Computed values

Q: What does LDA give for Sn substituting for In (Sn_In) (site 1 of 4) in In4Al3PAs6 (space group R3m) (1 in 12) (remark: doubtful: it includes the strain energy of another functional's geometry)?
A: The substitution energy is 0.96 eV.

Task: estimate the LDA result for Al substituting for Ge (Al_Ge) (next to 6 Se) in Sn2Ge2SSe7 (space group P1) (1 in 4) (remark: doubtful: it includes the strain energy of another functional's geometry).
Answer: substitution energy -1.28 eV